Calculated properties

| formula | space group | functional | remark | result |
|---|---|---|---|---|
| SrGaPO | P63mc, hexagonal | r²SCAN | without LO-TO splitting | highest phonon wavenumber at q = 0 (without LO–TO splitting) 656 cm^-1 |
| LaAlSe2 | Pm | r²SCAN | - | La-projected ⟨ωph⟩ 114 cm^-1; Al-projected ⟨ωph⟩ 238 cm^-1; Se-projected ⟨ωph⟩ 134 cm^-1 |
| half-Heusler TiPtGe | - | r²SCAN | - | frequency of the strongest IR mode 248 cm^-1; absolute infrared intensity of the most intense band 605 km/mol; total IR intensity 831 km/mol; highest infrared-active longitudinal optical mode frequency 272 cm^-1 |
| YSc3S6 | P21/m, monoclinic | r²SCAN | - | rms vibrational amplitude of yttrium along a single axis at T = 0 K 0.039 angstrom; rms vibrational amplitude of scandium along a single axis at T = 0 K 0.047 angstrom; rms vibrational amplitude of sulfur along a single axis at T = 0 K 0.050 angstrom |